Computed values

With PBEsol + Boltzmann transport with a constant mean free path, we obtain for Hf1 Sb2 (space group P4/nmm, tetragonal) (relaxed using the r2SCAN functional) (remark: the same calculation in r2SCAN missed its lab check; may not be converged; so anisotropic that a polycrystal's value can lie far from the mean) a 295 K Hall concentration (unsigned, from the mean Hall coefficient) of 2.12 ×10²² cm⁻³ and a carrier Hall mobility normalised to a mean free path of 1 nm at 295 K of 1.59 cm2/V·s.

Calculations on LuGa3 (space group Pm-3m) with LAK (remark: not checked against measurements) yield a Fermi surface area (both spin channels included) of 33.1 Å⁻², a Fermi velocity averaged over the Fermi surface of 10.6 ×10⁵ m/s and a g(E_F), electronic density of states per atom at the Fermi level of 0.409 states/(eV atom).

With r2SCAN on HSE06 geometries, we obtain for a Si vacancy (VSi) in zircon-type HfSiO4 (charge -2, spin 1, about C2 symmetry, nucleus: Hf with 8 O at 1.93 to 2.37 Å, 4.42 Å from the atom with the most spin, mean of 2 alike) (remark: this charge is never the stable one; the isotropic part lacks core polarization) an A_iso(¹⁷⁷Hf) of 4.62 MHz and a ¹⁷⁷Hf dipolar HFC A_dip (A∥ = A_iso + 2A_dip) of 0.56 MHz.

Calculations on N on O's site in amorphous In-Ga-Zn oxide (In:Ga:Zn = 2:1:3) (at an O site originally bonded to Ga at 1.87 Å, Zn at 1.97 Å, Zn at 2.02 Å, Zn at 2.20 Å) with hybrid DFT (HSE06) (remark: a learned potential made the glass; not checked against measurements, and a related check on crystals missed; a single hole may be bound too weakly; one site in one model) yield an effective correlation energy U of -0.04 eV.